The etch step *ZrF4 + HCl(g) → *ZrF4-Cl + H (on 1 O), where Cl is shared with Zr (HCl splitting its H-Cl bond) on fluorinated monoclinic ZrO$_{2}$($\bar{1}$11) (F: 18.0 nm⁻²) (initial Zr coordination: O at 1.97, O at 1.99, O at 2.24, F at 2.02, F at 2.07, F at 2.16, F at 2.36 Å, lateral cell area 1.33 nm²) was studied in r2SCAN+rVV10 (remark: the saddle may be that of another motion; the surface is metastable, as it has a lower form), where its Zr-Cl distance at the transition state (a bond that the reaction forms) equals 2.46 Å and its Cl-H distance at the transition state (a bond that the reaction breaks) equals 2.45 Å.